[HSE06] bixbyite In2O3 [#206], Os_In, charge +1, spin 1, on the In site with 6 O at a mean 2.18 Å, about Ci symmetry, nucleus: Os with 6 O at 1.99 to 2.05 Å, part of the defect and with the most spin: Voronoi atomic spin population ρ = 1.548 electrons, PAW-sphere s spin population of the atom = 0.083 electrons, integrated p spin density inside the atomic PAW sphere = 0.012 electrons, d-projected spin magnetization within the atom's PAW sphere = 1.544 electrons, f-electron spin density integrated over the atomic PAW sphere = -0.010 electrons
[rev-vdW-DF2 with HSE06 band edges] 2H-MoSe2, Ni_Mo, atoms exchanged with reservoirs of the pure elements (remark: not checked against measurements): formation energy for EF in the middle of the band gap = 3.64 eV, energetically most favorable charge state, Fermi level halfway between VBM and CBM = -1 e